We ran ωB97M-V//r2SCAN+rVV10 on MoO2Cl2 adsorbed on a full inhibitor layer of benzenethiol (bound by PhSH + OH* → C6H5S* + H2O; 2.7 per nm²), less one molecule per cell, on amorphous Al2O3 with 7.2 OH per nm² (1.11 nm² cell) (remark: not checked against measurements; one patch of a glass that a learned potential made; the slab has a lower form) and found that its adsorption energy of the intact molecule, negative when bound is -1.27 eV.